Simulation summary

Task: estimate the r²SCAN result for Si (space group Fd-3m) (in tension along [111], other stresses relaxed).
Answer: ΔV/V_0 at 15% tensile strain 11.6 %, ΔV/V_0 at 17.5% tensile strain 13.8 %, ΔV/V_0 at 20% tensile strain 15.9 % and ΔV/V_0 at 22.5% tensile strain 18.1 %

Q: What does r²SCAN give for GaN (space group P63mc) (wurtzite structure, in uniaxial strain normal to (0001), lateral lattice held)?
A: The ΔV/V_0 at 1.2% tensile strain is 1.2 %, the ΔV/V_0 at 3% tensile strain is 3.0 %, the ΔV/V_0 at 6% tensile strain is 6.0 %, the ΔV/V_0 at 9% tensile strain is 9.0 %, the ΔV/V_0 at 12% tensile strain is 12.0 % and the ΔV/V_0 at 13% tensile strain is 13.0 %.

Q: What does r²SCAN give for an ordered alloy with Al substituting for 1 of 4 Ga atoms in GaAs (space group F-43m) (neutral Ga3AlAs4 cell of symmetry P-43m, in tension along [111], other stresses relaxed)?
A: The ΔV/V_0 at 1% tensile strain is 0.7 %, the ΔV/V_0 at 2.5% tensile strain is 1.6 %, the ΔV/V_0 at 5% tensile strain is 3.4 %, the ΔV/V_0 at 7.5% tensile strain is 5.3 %, the ΔV/V_0 at 10% tensile strain is 7.3 % and the ΔV/V_0 at 12.5% tensile strain is 9.4 %.

Q: What does r²SCAN give for SiO2 (space group P3121) (α-quartz structure, in uniaxial strain normal to (11-20), lateral lattice held)?
A: The ΔV/V_0 at 34.5% tensile strain is 34.5 % and the ΔV/V_0 at 36% tensile strain is 36.0 %.

Task: estimate the r²SCAN result for C (space group Fd-3m) (in tension along [221], other stresses relaxed).
Answer: ΔV/V_0 at 1% tensile strain 0.9 %, ΔV/V_0 at 2.5% tensile strain 2.3 %, ΔV/V_0 at 5% tensile strain 4.5 %, ΔV/V_0 at 7.5% tensile strain 6.8 %, ΔV/V_0 at 10% tensile strain 9.1 % and ΔV/V_0 at 12.5% tensile strain 11.3 %

Task: estimate the r²SCAN result for Cu (space group Fm-3m) (in uniaxial strain normal to (110), lateral lattice held).
Answer: ΔV/V_0 at 1.2% tensile strain 1.2 %, ΔV/V_0 at 3% tensile strain 3.0 %, ΔV/V_0 at 6% tensile strain 6.0 %, ΔV/V_0 at 9% tensile strain 9.0 % and ΔV/V_0 at 12% tensile strain 12.0 %

Task: estimate the r²SCAN result for CaF2 (space group Fm-3m) (fluorite-type structure, in tension along [111], other stresses relaxed) (remark: past the first instability in r2SCAN).
Answer: ΔV/V_0 at 12.5% tensile strain 5.0 %, ΔV/V_0 at 15% tensile strain 6.2 %, ΔV/V_0 at 17.5% tensile strain 7.5 % and ΔV/V_0 at 20% tensile strain 8.9 %

Q: What does r²SCAN give for TiN (space group Fm-3m) (in biaxial tension in (111), equal strains in the plane, free along its normal) (remark: past the first instability in r2SCAN)?
A: The relative volume change at 20% biaxial strain is 20.0 %.

Task: estimate the r²SCAN result for RuAl (space group Pm-3m) (in tension along [221], other stresses relaxed) (remark: run without spin, though a magnetic state lies lower at the highest stress).
Answer: ΔV/V_0 at 1% tensile strain 0.5 %, ΔV/V_0 at 2.5% tensile strain 1.2 %, ΔV/V_0 at 5% tensile strain 2.5 %, ΔV/V_0 at 7.5% tensile strain 3.7 %, ΔV/V_0 at 10% tensile strain 4.9 % and ΔV/V_0 at 12.5% tensile strain 6.1 %

Task: estimate the r²SCAN result for TaN (space group P-6m2) (WC-type structure, in shear on (10-10) along [-12-10], other stresses relaxed).
Answer: volume strain ε_V under 1.4% applied shear strain 0.0 %, volume strain ε_V under 3.5% applied shear strain 0.1 %, volume strain ε_V under 7% applied shear strain 0.2 %, volume strain ε_V under 10.5% applied shear strain 0.5 %, volume strain ε_V under 14% applied shear strain 0.8 % and volume strain ε_V under 17.5% applied shear strain 1.2 %

Task: estimate the r²SCAN result for InP (space group F-43m) (in shear on (001) along [110], other stresses relaxed).
Answer: volume strain ε_V under 21% applied shear strain -0.6 %, volume strain ε_V under 24.5% applied shear strain -0.8 %, volume strain ε_V under 28% applied shear strain -1.0 %, volume strain ε_V under 31.5% applied shear strain -1.2 %, volume strain ε_V under 35% applied shear strain -1.5 % and volume strain ε_V under 38.5% applied shear strain -1.1 %

Q: What does r²SCAN give for LiTaO3 (space group R3c) (LiNbO3-type structure, in uniaxial strain normal to (10-10), lateral lattice held)?
A: The ΔV/V_0 at 9% tensile strain is 9.0 %, the ΔV/V_0 at 9.4% tensile strain is 9.4 %, the ΔV/V_0 at 9.8% tensile strain is 9.8 %, the ΔV/V_0 at 10.5% tensile strain is 10.5 % and the ΔV/V_0 at 12% tensile strain is 12.0 %.